First-principles data

Task: estimate the LAK on r2SCAN geometries result for a Zn atom (bonded to 4 O at 1.90 to 2.04 Å) in amorphous mixed oxide of indium, gallium and zinc in the atomic proportions 4:2:3 (defect-free, quenched sample 6) (remark: such values missed their lab check; a learned potential made the glass).
Answer: nuclear quadrupole coupling constant C_Q of ⁶⁷Zn 19.1 MHz

Q: What does r2SCAN meta-GGA give for a Zn atom (bonded to 4 O; 2.78 Å from the defect) (the higher in coupling of 2 such) at an O vacancy holding two H (charge 0; as two H on metals; the missing O was bonded to 1 In and 3 Zn; nearest metals Zn at 1.9 Å, Zn at 2.1 Å, In at 2.1 Å, Zn at 2.8 Å and Zn at 3.3 Å) in amorphous mixed oxide of indium, gallium and zinc in the atomic proportions 3:1:1 (remark: such values missed their lab check; a learned potential made the glass)?
A: The nuclear quadrupole coupling constant C_Q of ⁶⁷Zn is 26.9 MHz and the electric field gradient asymmetry parameter is 0.07.

Task: estimate the r2SCAN meta-GGA result for a Zn atom (bonded to 5 O; to 4 O without the defect; 2.49 Å from the defect) at interstitial H (charge +1; as a hydroxyl; nearest metals Ga at 2.2 Å, Zn at 2.4 Å, Zn at 2.5 Å, Zn at 2.6 Å and Ga at 2.7 Å) in a-GaZnO (Ga:Zn = 1:1) (remark: such values missed their lab check; a learned potential made the glass).
Answer: nuclear quadrupole coupling constant C_Q of ⁶⁷Zn -22.2 MHz and electric field gradient asymmetry parameter 0.57

Task: estimate the HSE06 on r2SCAN geometries result for a Zn atom (bonded to 4 O; 3.68 Å from the defect) (the lower in coupling of 2 such) at an O vacancy holding one H (charge -1; as H on metal; the missing O was bonded to 1 Ga and 3 Zn; nearest metals Zn at 1.4 Å, Zn at 1.4 Å, Zn at 1.6 Å, Zn at 3.4 Å and Zn at 3.4 Å) in amorphous In-Ga-Zn oxide (In:Ga:Zn = 1:3:6) (remark: such values missed their lab check; a learned potential made the glass; metals trap two of the electrons, and in HSE06 such forms are almost never as stable as charge +1).
Answer: nuclear quadrupole coupling constant C_Q of ⁶⁷Zn 20.0 MHz

Task: estimate the r2SCAN meta-GGA result for a Zn atom (bonded to 4 O; 3.77 Å from the defect) at an O vacancy (charge +2; the missing O was bonded to 2 In, 1 Ga and 1 Zn; nearest metals In at 1.9 Å, Zn at 2.0 Å, Ga at 2.4 Å, In at 2.6 Å and Zn at 3.2 Å) in amorphous mixed oxide of indium, gallium and zinc in the atomic proportions 1:1:4 (remark: such values missed their lab check; a learned potential made the glass).
Answer: nuclear quadrupole coupling constant C_Q of ⁶⁷Zn 13.0 MHz and electric field gradient asymmetry parameter 0.81

Task: estimate the HSE06 on r2SCAN geometries result for a Zn atom (bonded to 5 O at 1.99 to 2.20 Å) in amorphous In-Ga-Zn oxide (In:Ga:Zn = 2:1:3) (defect-free, quenched sample 2) (remark: such values missed their lab check; a learned potential made the glass).
Answer: nuclear quadrupole coupling constant C_Q of ⁶⁷Zn 16.5 MHz

Task: estimate the HSE06 on r2SCAN geometries result for a Zn atom (bonded to 4 O; to 3 O without the defect; 2.28 Å from the defect) at interstitial H (charge -1; as a hydroxyl; nearest metals Zn at 2.3 Å, Zn at 2.5 Å, Ga at 2.6 Å, Zn at 2.6 Å and Ga at 2.7 Å) in amorphous-phase InGaZnO₄ (remark: such values missed their lab check; a learned potential made the glass; metals trap two of the electrons, and in HSE06 such forms are almost never as stable as charge +1).
Answer: nuclear quadrupole coupling constant C_Q of ⁶⁷Zn 9.9 MHz

Q: What does HSE06 on r2SCAN geometries give for a Zn atom (bonded to 5 O; to 4 O without the defect; 3.05 Å from the defect) at an O vacancy (charge +2; the missing O was bonded to 3 In; nearest metals In at 2.1 Å, In at 2.3 Å, In at 2.9 Å, Zn at 2.9 Å and Zn at 3.1 Å) in amorphous In-Zn oxide (In:Zn = 1:5) (remark: such values missed their lab check; a learned potential made the glass; includes a lasting rearrangement of the glass)?
A: The nuclear quadrupole coupling constant C_Q of ⁶⁷Zn is -23.8 MHz.

Task: estimate the r2SCAN meta-GGA result for a Zn atom (bonded to 4 O; 3.53 Å from the defect) at an O vacancy holding one H (charge +1; as H on metal; the missing O was bonded to 1 In, 1 Ga and 1 Zn; nearest metals Ga at 1.8 Å, In at 2.3 Å, Zn at 2.6 Å, Ga at 3.3 Å and Zn at 3.5 Å) in amorphous mixed oxide of indium, gallium and zinc in the atomic proportions 2:1:1 (remark: such values missed their lab check; a learned potential made the glass).
Answer: nuclear quadrupole coupling constant C_Q of ⁶⁷Zn -37.9 MHz and electric field gradient asymmetry parameter 0.12

Q: What does LAK on r2SCAN geometries give for a Zn atom (with a share of the trapped electrons; neighbours O at 1.93, 1.94 and 2.04 Å; nearest metal In at 2.82 Å; 1.92 Å from the defect) at an O vacancy (charge 0; the missing O was bonded to 3 In and 1 Zn; nearest metals Zn at 1.9 Å, In at 2.1 Å, In at 2.2 Å, In at 2.7 Å and Zn at 3.3 Å) in amorphous In-Zn oxide (In:Zn = 1:1) (remark: such values missed their lab check; a learned potential made the glass; the structure isn't a minimum in HSE06; it may ionize in a larger cell)?
A: The nuclear quadrupole coupling constant C_Q of ⁶⁷Zn is 29.4 MHz and the electric field gradient asymmetry parameter is 0.40.

Task: estimate the HSE06 on r2SCAN geometries result for a Zn atom (bonded to 4 O; 3.88 Å from the defect) at an O vacancy (charge +2; the missing O was bonded to 3 In; nearest metals In at 1.9 Å, In at 2.2 Å, In at 2.6 Å, In at 3.5 Å and In at 3.7 Å) in amorphous mixed oxide of indium, gallium and zinc in the atomic proportions 10:1:1 (remark: such values missed their lab check; a learned potential made the glass; the structure isn't a minimum in HSE06; includes a lasting rearrangement of the glass).
Answer: nuclear quadrupole coupling constant C_Q of ⁶⁷Zn 23.1 MHz

Task: estimate the LAK on r2SCAN geometries result for a Zn atom (bonded to 4 O; 3.64 Å from the defect) at interstitial H (charge -1; as H on metal; nearest metals Ga at 1.5 Å, Zn at 2.5 Å, In at 2.5 Å, Ga at 3.0 Å and Zn at 3.4 Å) in amorphous In-Ga-Zn oxide (In:Ga:Zn = 1:3:2) (remark: such values missed their lab check; a learned potential made the glass; usually not the lowest form at this charge).
Answer: nuclear quadrupole coupling constant C_Q of ⁶⁷Zn 20.9 MHz

Task: estimate the LAK on r2SCAN geometries result for a Zn atom (bonded to 4 O; 2.69 Å from the defect) at interstitial H (charge +1; as a hydroxyl; nearest metals Zn at 2.5 Å, Zn at 2.7 Å, Zn at 2.8 Å, Ga at 2.8 Å and Ga at 3.1 Å) in a-GaZnO (Ga:Zn = 1:2) (remark: such values missed their lab check; a learned potential made the glass; includes a lasting rearrangement of the glass).
Answer: nuclear quadrupole coupling constant C_Q of ⁶⁷Zn 15.2 MHz

Task: estimate the LAK on r2SCAN geometries result for a Zn atom (bonded to 4 O; 3.59 Å from the defect) at an O vacancy (charge 0; the missing O was bonded to 2 In, 1 Ga and 1 Zn; nearest metals In at 1.6 Å, In at 2.0 Å, Zn at 2.5 Å, Ga at 2.8 Å and Zn at 3.6 Å) in amorphous mixed oxide of indium, gallium and zinc in the atomic proportions 5:1:3 (remark: such values missed their lab check; a learned potential made the glass).
Answer: nuclear quadrupole coupling constant C_Q of ⁶⁷Zn 14.1 MHz

Q: What does r2SCAN meta-GGA give for a Zn atom (bonded to 4 O; 3.22 Å from the defect) at an O vacancy (charge 0; the missing O was bonded to 1 Ga and 2 Zn; nearest metals Ga at 1.6 Å, Zn at 1.6 Å, Zn at 1.7 Å, Zn at 3.2 Å and Ga at 3.3 Å) in amorphous Ga-Zn oxide (Ga:Zn = 1:5) (remark: such values missed their lab check; a learned potential made the glass)?
A: The nuclear quadrupole coupling constant C_Q of ⁶⁷Zn is 28.0 MHz and the electric field gradient asymmetry parameter is 0.46.

Q: What does LAK on r2SCAN geometries give for a Zn atom (bonded to 3 O; to 4 O without the defect; 1.81 Å from the defect) at an O vacancy (charge 0; the missing O was bonded to 1 In and 3 Zn; nearest metals Zn at 1.8 Å, Zn at 1.8 Å, Zn at 1.8 Å, In at 2.2 Å and Zn at 3.1 Å) in a-InZnO (In:Zn = 1:3) (remark: such values missed their lab check; a learned potential made the glass; includes a lasting rearrangement of the glass)?
A: The nuclear quadrupole coupling constant C_Q of ⁶⁷Zn is 16.6 MHz.

Task: estimate the r2SCAN meta-GGA result for a Zn atom (bonded to 4 O at 1.94 to 2.01 Å) in amorphous In-Ga-Zn oxide (In:Ga:Zn = 3:2:1) (defect-free, quenched sample 2) (remark: such values missed their lab check; a learned potential made the glass).
Answer: nuclear quadrupole coupling constant C_Q of ⁶⁷Zn -16.6 MHz and electric field gradient asymmetry parameter 0.83

Task: estimate the r2SCAN meta-GGA result for a Zn atom (bonded to 4 O; 3.04 Å from the defect) at an O vacancy holding one H (charge -1; as H on metal; the missing O was bonded to 3 Ga; nearest metals Ga at 1.4 Å, Zn at 2.0 Å, Ga at 2.3 Å, Zn at 3.0 Å and Ga at 3.2 Å) in amorphous In-Ga-Zn oxide (In:Ga:Zn = 1:2:1) (remark: such values missed their lab check; a learned potential made the glass; metals trap two of the electrons, and in HSE06 such forms are almost never as stable as charge +1).
Answer: nuclear quadrupole coupling constant C_Q of ⁶⁷Zn -19.8 MHz and electric field gradient asymmetry parameter 0.38

Q: What does r2SCAN meta-GGA give for a Zn atom (bonded to 4 O; 3.37 Å from the defect) at an O vacancy (charge +2; the missing O was bonded to 2 In and 2 Zn; nearest metals In at 2.2 Å, Zn at 2.3 Å, Zn at 2.4 Å, In at 2.6 Å and Zn at 3.4 Å) in amorphous In-Zn oxide (In:Zn = 1:2) (remark: such values missed their lab check; a learned potential made the glass; includes a lasting rearrangement of the glass)?
A: The nuclear quadrupole coupling constant C_Q of ⁶⁷Zn is -15.2 MHz and the electric field gradient asymmetry parameter is 0.85.

Task: estimate the HSE06 on r2SCAN geometries result for a Zn atom (bonded to 4 O; 2.86 Å from the defect) at interstitial H (charge -1; as H on metal; nearest metals Zn at 1.8 Å, In at 1.9 Å, Zn at 2.9 Å, Ga at 3.0 Å and Zn at 3.2 Å) in amorphous In-Ga-Zn oxide (In:Ga:Zn = 1:1:2) (remark: such values missed their lab check; a learned potential made the glass; usually not the lowest form at this charge).
Answer: nuclear quadrupole coupling constant C_Q of ⁶⁷Zn -23.6 MHz

Q: What does HSE06 on r2SCAN geometries give for a Zn atom (bonded to 4 O; 3.71 Å from the defect) at an O vacancy holding one H (charge -1; as H on metal; the missing O was bonded to 2 In and 2 Zn; nearest metals In at 1.3 Å, In at 1.7 Å, In at 2.8 Å, Zn at 3.8 Å and Ga at 3.8 Å) in amorphous mixed oxide of indium, gallium and zinc in the atomic proportions 3:1:2 (remark: such values missed their lab check; a learned potential made the glass; metals trap two of the electrons, and in HSE06 such forms are almost never as stable as charge +1)?
A: The nuclear quadrupole coupling constant C_Q of ⁶⁷Zn is -30.8 MHz.